Simulation summary

BiTeI, two-dimensional crystal, under an in-plane biaxial strain of -1% / r²SCAN (remark: doubtful) / electron affinity 4.29 eV
SnHf3SSe7, two-dimensional crystal / HSE03 / electron affinity 5.42 eV
W3MoO8, sheet / PW91 / electron affinity 5.30 eV
SbInSeTe2, two-dimensional crystal, in the unit cell of SbBiSeTe2 / LDA (remark: doubtful) / electron affinity 4.60 eV
WTe2, sheet / r²SCAN / electron affinity 3.74 eV
Ge4SSeTe2, two-dimensional crystal, under an in-plane biaxial strain of +3.2% / PBE / electron affinity 3.85 eV
AlN, two-dimensional crystal, under an in-plane biaxial strain of +1.6% / rev-vdW-DF2 / electron affinity 2.84 eV
CaCdCl4, sheet / PBE / electron affinity 3.79 eV
GaSe, two-dimensional crystal / HSE06 / electron affinity 3.65 eV
MoWS2Se2, two-dimensional crystal, +3.2% uniaxial strain along the shortest lattice vector / HSE06 / electron affinity 4.06 eV
ReVS4, two-dimensional crystal / PBE / electron affinity 4.48 eV
Hf3S5Se, sheet / r²SCAN / electron affinity 5.03 eV
Ge2SSe, two-dimensional crystal / r²SCAN / electron affinity 3.19 eV
BiSb5Te9, two-dimensional crystal, uniaxial ΔL/L0 = +1% along the in-plane direction orthogonal to a shortest lattice vector / revPBE / electron affinity 4.34 eV
GaInS2, two-dimensional crystal, in the unit cell of InGaSe2 / PBEsol (remark: doubtful) / electron affinity 4.99 eV
MoSe2, two-dimensional crystal / RPBE / electron affinity 3.89 eV
MoW2S3Se3, sheet / HSE06 (remark: doubtful) / electron affinity 4.06 eV
MgP2SnS6, sheet, -1.6% biaxial strain in its plane / r²SCAN / electron affinity 3.63 eV
WCu2S4, two-dimensional crystal / HSE06 / electron affinity 4.10 eV
In2TeSe, two-dimensional crystal / LDA (remark: doubtful) / electron affinity 4.26 eV
HfS3, sheet / HSE06 / electron affinity 4.55 eV
PtSnS4, two-dimensional crystal / PBE / electron affinity 4.86 eV
Pb2SSe, sheet, -1% uniaxial strain in its plane, at right angles to a shortest lattice vector / r²SCAN (remark: doubtful) / electron affinity 2.72 eV
Sb2SeTe2, two-dimensional crystal / r²SCAN (remark: doubtful) / electron affinity 4.61 eV
PtHfS2Se2, two-dimensional crystal / PBE0@PBE (remark: doubtful) / electron affinity 4.31 eV
SnHfSeS3, two-dimensional crystal, ΔL/L0 = +1.6% along the in-plane direction orthogonal to a shortest lattice vector, other dimensions clamped / revPBE / electron affinity 6.09 eV
TiPbCl3I3, two-dimensional crystal / HSEsol / electron affinity 4.79 eV
GeSSe, sheet / r²SCAN (remark: doubtful) / electron affinity 5.55 eV
GaAsP2, two-dimensional crystal, +1.5% uniaxial strain along the shortest lattice vector / HSE06@PBE (remark: doubtful) / electron affinity 5.02 eV
SnGeSb4Te8, two-dimensional crystal, uniaxial ΔL/L0 = +1.6% along the in-plane direction orthogonal to a shortest lattice vector / PBE (remark: doubtful) / electron affinity 5.01 eV
Ga2SeS, sheet / PW91 (remark: doubtful) / electron affinity 4.24 eV
Al4TeSSe2, two-dimensional crystal / PBE+D4 (remark: doubtful) / electron affinity 3.92 eV